Within r²SCAN on HSE06 geometries, a Si vacancy paired with a N substitutional on C in 4H-silicon carbide (4H polytype, charge -2, spin 1/2, on the hexagonal site of C and the quasi-cubic site of Si, about C1 symmetry, nucleus: Si with 4 C at 1.84 to 1.90 Å, 1.84 Å from the atom with the most spin) is found to have a local spin population from Voronoi analysis of 0.011 electrons.

A vacancy of Si next to a vacancy of Si in diamond cubic Si (Fd-3m) (charge -1, spin 1/2, about Cs symmetry, nucleus: Si with 4 Si at 2.36 to 2.37 Å, 3.9 Å from the atom with the most spin, mean of 2 alike) was studied in HSE06 (remark: the ground state is unsure; may not be the lowest state of this charge; may be spin-contaminated; not the lowest state that a search found), where its local spin population from Voronoi analysis equals 0.030 electrons, its s-projected spin magnetization within the atom's PAW sphere equals 0.003 electrons, its N_p↑ − N_p↓ in the atom's PAW sphere equals 0.011 electrons and its d-orbital spin population in the atom's PAW sphere equals 0.001 electrons.

A vacancy of O next to a vacancy of O in monoclinic HfO2 (P21/c) (charge -3, spin 1/2, on the O site with 4 Hf at a mean 2.20 Å and the O site with 4 Hf at a mean 2.20 Å, about Ci symmetry, nucleus: Hf with 7 O at 2.06 to 2.26 Å, 3.37 Å from the atom with the most spin, mean of 2 alike) was studied in r²SCAN on HSE06 geometries, where its local spin population from Voronoi analysis equals 0.004 electrons.

Within HSE06, a N vacancy paired with a P substitutional on Si in β-silicon nitride (P63/m, hexagonal) (charge -1, spin 1/2, on the N site with 3 Si at a mean 1.74 Å, about C1 symmetry, nucleus: Si with 4 N at 1.73 to 1.74 Å, 3.14 Å from the atom with the most spin) (remark: this charge is never the stable one) is found to have a local spin population from Voronoi analysis of 0.009 electrons, a s-projected spin magnetization within the atom's PAW sphere of 0.004 electrons and a N_p↑ − N_p↓ in the atom's PAW sphere of 0.005 electrons.